Ni4Rh5 (101) (space group I4/mmm), 13.2 Å film; r2SCAN; specific surface energy 2.41 J m-2
SrTeO4 (010) (space group P2/c), 18.1 Å film; PBEsol; specific surface energy 0.44 J m-2
Zn3STe2 (space group Imm2), (010) surface, 12.4 Å film; SevenNet-0+D3(BJ) (machine-learned potential); specific surface energy 0.38 J m-2
hcp Sn (11-20) (space group P6_3/mmc), 8.4 Å film; r2SCAN; specific surface energy 0.31 J m-2 [experiment: Sn (I41/amd): mean surface energy 0.685 J/m² (in Sn vapour, wire stretching)]
AgLaSrSe3 (100) (space group P2_1/m), 15.3 Å film; WC (remark: doubtful: it includes the strain energy of another functional's geometry); specific surface energy 0.79 J m-2
NbFrF6 (11-20) (space group R-3), 4.1 Å film; r2SCAN (remark: doubtful: this method may have relaxed the cell to another structure than the given one); specific surface energy 0.12 J m-2
GaTi2 (001) (space group Cmcm), 9.1 Å film; PBEsol; specific surface energy 2.03 J m-2
Nb2ZrN (100) (space group P4/nmm), 8.2 Å film; PBEsol; specific surface energy 2.56 J m-2
RaS2 (010) (space group C2/c), 7.2 Å film; PBEsol; specific surface energy 0.60 J m-2
MnRh5In4 (space group P4/mmm), (101) surface, 6.2 Å film; PBEsol; specific surface energy 2.11 J m-2
Rh6Hf2C (111) (space group Fm-3m), 9.2 Å film; PET-OMAD-S (machine-learned potential); specific surface energy 2.17 J m-2
PdBaP (110) (space group I4_1md), 12.4 Å film; r2SCAN+SOC (remark: doubtful: it includes the strain energy of another functional's geometry); specific surface energy 0.67 J m-2
NiPt2Ge4 (11-20) (space group R-3m), 7.8 Å film; PBEsol; specific surface energy 1.13 J m-2
PtBiSe (space group P213), (001) surface, 12.9 Å film; PBEsol; specific surface energy 0.54 J m-2
Na2CsH2F (010) (space group Immm), 4.6 Å film; HSE06; specific surface energy 0.19 J m-2
Cu2Ni3Sn2 (space group Cm), (010) surface, 5.8 Å film; HSE06 (remark: doubtful: it includes the strain energy of another functional's geometry); specific surface energy 1.06 J m-2
Ta4AlSi (space group I422), (100) surface, 12.4 Å film; SOGGA (remark: doubtful: it includes the strain energy of another functional's geometry); specific surface energy 3.21 J m-2
CaSnO3 (space group Pnma), (100) surface, 5.7 Å film; rigid-ion Morse (force field); specific surface energy 1.75 J m-2
HfN (10-10) (space group P6_3/mmc), 5.4 Å film; r2SCAN; specific surface energy 2.09 J m-2
InNa4Br5 (100) (space group I4/m), 14.4 Å film; SevenNet-l3i5 (machine-learned potential); specific surface energy 0.13 J m-2
NiNaO6I (11-20) (space group P312), 9.9 Å film; HSE06; specific surface energy 0.91 J m-2
InSnI3 (space group C2/m), (110) surface, 17.2 Å film; PBEsol; specific surface energy 0.16 J m-2
Sr2As (space group I4/mmm), (100) surface, 9.5 Å film; PET-OMat-S (machine-learned potential); specific surface energy 0.24 J m-2
AgCu9 (space group P4/m), (101) surface, 12.2 Å film; r2SCAN; specific surface energy 1.74 J m-2
Sn3Pd2Ca3 (010) (space group C2/m), 11.5 Å film; HSE06 (remark: doubtful: it includes the strain energy of another functional's geometry); specific surface energy 1.13 J m-2
Hf2N (010) (space group Pnnm), 5.4 Å film; r2SCAN; specific surface energy 2.65 J m-2
La3Fe2B2N3 (space group I4/mmm), (100) surface, 3.6 Å film; PBEsol+SOC (remark: doubtful: it includes the strain energy of another functional's geometry); specific surface energy 1.51 J m-2
Zr2S3 (010) (space group C2/m), 21.4 Å film; HSE06 (remark: doubtful: it includes the strain energy of another functional's geometry); specific surface energy 0.66 J m-2
AuRa2O3 (001) (space group Immm), 20.1 Å film; PET-MAD-S 1.6 (machine-learned potential); specific surface energy 0.42 J m-2
Ruddlesden-Popper TiSr2O4 (100) (space group I4/mmm), 5.8 Å film; HSE06; specific surface energy 1.14 J m-2
IrNb (101) (space group P4/mmm), 9.1 Å film; r2SCAN (remark: doubtful: the cells may differ in a second way, such as a distortion that only some of them made, so their differences needn't come from the stated change); specific surface energy 2.48 J m-2
CoCuSn2 (space group P-6m2), (11-20) surface, 10.0 Å film; HSE12s (remark: doubtful: it includes the strain energy of another functional's geometry); specific surface energy -0.70 J m-2